Simulation summary

Na2Mg2RuH8 (space group Pbam) by r²SCAN → average Bader volume per Na atom 9.3 Å³, average Bader volume per Mg atom 5.9 Å³, average Bader volume per Ru atom 18.3 Å³, average Bader volume per H atom 10.9 Å³
KSrAs (space group Pnma) by r2SCAN+rVV10 shifted to the HSE06 gap → calculated absorption threshold measured from the band-gap energy 0.20 eV, energy at which direct absorption first reaches 10 per micrometre 2.90 eV, direct contribution to the absorption coefficient at 589 nm 0.45 per μm, theoretical maximum power conversion efficiency of a 0.5 μm thick solar cell from direct absorption 17.2 %
K₂Ag₂F₅ (space group C2/m) by r²SCAN → Ag–F nearest-neighbor distance 2.11 Å, K–F nearest-neighbor distance 2.57 Å
SrPbCdO2Br2 (space group Cm) by HSE → calculated minimum direct band gap 3.87 eV, calculated electronic band gap Eg with SOC included 3.60 eV, calculated spin-orbit-corrected direct band-gap energy 3.67 eV
Tl2CaP2O6 (space group R-3m) by r²SCAN → P–O nearest-neighbor distance 1.53 Å, Ca–O nearest-neighbor distance 2.34 Å, Tl–O nearest-neighbor distance 2.99 Å
TlPmGeCl₆ (space group P3̄1c) by r2SCAN+rVV10 → Ge–Cl nearest-neighbor distance 2.66 Å, Pm–Cl nearest-neighbor distance 2.72 Å, Tl–Cl nearest-neighbor distance 3.16 Å
PbZnP₂O₇ (space group P2₁/c) by r²SCAN → electron band mass 1.10 mₑ
TiCoNiSn (space group F4̄3m) by r²SCAN → bulk modulus K 162 GPa
SrIrIn₅ (space group P4/mmm) by r²SCAN → ρλ figure of merit along the worst transport axis 25.7 ×10⁻¹⁶ Ω m²
MgZr (space group P3̄m1) by r²SCAN → bandwidth of hyperbolic dispersion 0.00 eV, average interband ε₂ between 800 and 2500 nm 49
SrAu₅ (space group P6/mmm) by r²SCAN → absorption cross section per particle volume (C_abs/V) for a small sphere immersed in water, 400 to 700 nm 28 μm²/μm³, absorption cross section per particle volume (C_abs/V) for a small sphere immersed in water, 700 to 1350 nm 6.6 μm²/μm³
BaSr₂Pd (space group Cmcm) by r2SCAN+rVV10 → bulk modulus K 17 GPa
Sc₁₂InAl₃ (space group P4/mmm) by r²SCAN → Al 3p PDOS per atom integrated over occupied states 2.8, centre of gravity of the occupied Al 3p states with respect to the Fermi energy -1.83 eV
Fr₂YCuCl₆ (space group Fm3̄m) by r2SCAN+rVV10 → hull distance 19 meV atom⁻¹, ρ 4.81 g/cm³, formation energy with SOC -2.168 eV atom⁻¹
Sc₂Zr₃Ge₄ (space group P2₁/c) by r²SCAN → volume 19.7 Å3/atom
Fe2HfSn (space group Fm-3m) by r²SCAN → shear modulus μ 76.4 GPa, Young's modulus E 192 GPa, ν 0.26, ρ 10.9 g/cm³, bulk modulus under hydrostatic loading 131 GPa, universal anisotropy index A^U 0.29